Simulation summary

We ran r²SCAN+D3(BJ) on LaZnPO in R3̄m (under uniaxial strain of -3% in the [112̄0] direction) and found that its E(ε) − E(0) is 8.047 meV atom⁻¹ and its longitudinal stress in uniaxial tension (+) or compression (−) is -4.724 GPa.
When RhAl₃S₆ in R3̄ (under uniaxial strain of -0.8% in the [0001] direction) is calculated with DFT (r2SCAN), the computed E_g (direct) is 1.317 eV.
We ran MACE-MPA-0 (machine-learned potential) on Mg₃RhGa₂ in Immm (remark: doubtful: it relaxed to a cell whose proportions differ from the given one's by over 8%) and found that its lowest zone-centre optic mode frequency (negative when imaginary) is 68.60 cm⁻¹.
We ran hybrid DFT (HSE06) on 1T-MnSe₂ and found that its density of states within about 0.2 eV of the Fermi energy is 0.245 states/eV per atom, its spin polarization near the Fermi level is 93.59 % and its maximum spin magnetic moment on a single atom is 3.776 Bohr magnetons. Experimentally, MnSe2 (pyrite, Pa-3) has an ordered moment of 5 μB (for Mn).
We ran PBE0 on ScGaAlN3 in I4mm (+1.6% uniaxial strain along [001]) and found that its computed electronic band gap is 2.7 eV.
When Y₂AgGe in Amm2 is calculated with hybrid DFT (HSE06), the K_0 is 74 GPa.
We ran DFT-PBEsol on Ge₇C in Pm and found that its computed electronic band gap is 0.0 eV.
We ran DFT (r2SCAN) on Lu₂OSeF₂ in R3̄m (in the unit cell of La₂OSeF₂) (remark: without LO-TO splitting) and found that its top zone-centre optical mode is 526 cm⁻¹.